compound  space group  case  theory  remark  result  observed
AgF  P63/mmc, no. 194  -1.2% biaxial strain in the (0001) plane  MS-B86bl  doubtful: the gap is so narrow that the bands may be crossed or inverted  calculated min. direct gap 0.509 eV  unstrained AgF (Fm-3m): smallest direct gap = 4.63 eV (single crystal, direct transition at zone centre)
Cu2In4SbAsTe4  C222  -  mBEEF  doubtful: the gap is so narrow that the bands may be crossed or inverted  calculated min. direct gap 0.018 eV  -
Mg2HgZn5Se8  P3m1, no. 156  +3% uniaxial strain along [11-20], other dimensions held  MGGAC  -  calculated min. direct gap 1.686 eV  -
RbNaMgSe2  I-4m2, no. 119  -  DFT-HSE06  -  calculated min. direct gap 3.089 eV  -
InGa3P4  Pm  at 3 GPa  PBE0  -  calculated min. direct gap 2.623 eV  -
Te2Se  P63mc, no. 186  +3% uniaxial strain along [1-100], other dimensions held  evGW0@PBEsol  -  calculated min. direct gap 0.774 eV  -
InB3N4  P-4m2  -  GFN1-xTB (tight binding)  -  calculated min. direct gap 0.298 eV  -
Cd2Zn3Se4Te  R3m  on the lattice of Mg2Zn3Se4Te  r2SCANh  -  calculated min. direct gap 0.921 eV  -
Fe2BiSbO8  Immm, no. 71  +1.6% uniaxial strain along [100]  DFT-HSE06  -  calculated min. direct gap 2.124 eV; largest on-site spin moment 4.210 μ_B; E_strained − E_unstrained 2.774 meV atom⁻¹; uniaxial stress (tension positive) 4.789 GPa  -
Mg2CdZnO4  R-3m, no. 166  +3% uniaxial strain along [0001]  DFT-HSE06  -  calculated min. direct gap 3.204 eV  -
ordered In0.5Al0.5N  R-3m, no. 166  +3.6% biaxial strain in the (0001) plane  DFT-PBEsol  -  calculated min. direct gap 1.697 eV  In0.5Al0.5N (alloy, wurtzite, P63mc): optical gap = 2.56 eV (film, sputtered on sapphire, degenerate n-type 10^20-10^21 cm-3, Burstein-Moss shifted)
Rb2ZrCl6  R-3, no. 148  +3.6% biaxial strain in the (11-20) plane, other dimensions held  HSEsol  doubtful: a control may not isolate what it is meant to, or may not be quite as described  calculated min. direct gap 4.824 eV  -